Computed values

formula  symmetry  case  theory  remark  migration barrier [eV]
NbSi2  P6222  jump of one host Si atom into a neighboring Si vacancy, 2.64 Å jump with fractional vector 0.32, 0.63, 0  RPBE  not checked against measurements  0.64
Al2Ca  Fd-3m  jump of one host Al atom into a neighboring Al vacancy, 2.82 Å jump with fractional vector 0, 0.25, 0.25  DFT-PBEsol  not checked against measurements  0.78
OsSi  Pm-3m  jump of one host Os atom into a neighboring Os vacancy, 2.94 Å jump with fractional vector 1, 0, 0  DFT-r2SCAN  not checked against measurements  4.58
Cu  Fm-3m  jump of one solute Nb atom into a neighboring Cu vacancy, 2.53 Å jump with fractional vector 0, 0.5, 0.5  DFT-PBEsol  not checked against measurements; may depend on the cell's size  0.39
cubic LuAl3  #221  single Lu self-diffusion hop by the vacancy mechanism, jump distance 4.16 Å, fractional displacement (1, 0, 0)  DFT-PBEsol  not checked against measurements; another atom leaves its site on the way  4.58
Nb  Im-3m  jump of one solute Ge atom into a neighboring Nb vacancy, 2.86 Å jump with fractional vector 0.5, 0.5, 0.5  RPBE  not checked against measurements  0.56
cubic Au  #225  migration of a substitutional Si impurity atom into a neighboring V_Au, jump distance 2.92 Å, fractional displacement (0, 0.5, 0.5)  DFT-PBEsol  not checked against measurements; another atom leaves its site on the way  0.05
Al5W  P6322  jump of one host Al atom into a neighboring Al vacancy, 2.79 Å jump with fractional vector 0.33, 0.66, 0, from the 6g Al site to an equivalent one  RPBE  not checked against measurements  0.55
cubic Al  #225  migration of a substitutional Sn impurity atom into a neighboring V_Al, jump distance 2.83 Å, fractional displacement (0, 0.5, 0.5)  DFT-PBEsol  not checked against measurements  0.32
TiSi2  Cmcm  jump of one host Ti atom into a neighboring Ti vacancy, 3.53 Å jump with fractional vector 1, 0, 0  DFT-r2SCAN  not checked against measurements  5.55
hexagonal Ru  #194  migration of a substitutional Mg impurity atom into a neighboring V_Ru, jump distance 2.64 Å, fractional displacement (0.33, 0.67, 0.5)  RPBE  not checked against measurements  0.66
cubic Ag  #225  migration of a substitutional Nb impurity atom into a neighboring V_Ag, jump distance 2.9 Å, fractional displacement (0, 0.5, 0.5)  RPBE  not checked against measurements; not relaxed in its magnetic state  0.70
cubic Ta  #229  migration of a substitutional Ni impurity atom into a neighboring V_Ta, jump distance 2.86 Å, fractional displacement (0.5, 0.5, 0.5)  RPBE  not checked against measurements  0.82
cubic Ir  #225  vacancy-mediated jump of one V solute atom into an adjacent vacant Ir site, jump distance 2.72 Å, fractional displacement (0, 0.5, 0.5)  RPBE  not checked against measurements; not relaxed in its magnetic state  1.97
RhSi  Pnma  jump of one host Si atom into a neighboring Si vacancy, 3.62 Å jump with fractional vector 0.13, -0.5, -0.5  DFT-PBEsol  not checked against measurements  1.74
cubic Rh  #225  migration of a substitutional Ag impurity atom into a neighboring V_Rh, jump distance 2.69 Å, fractional displacement (0, 0.5, 0.5)  DFT-PBEsol  not checked against measurements  1.06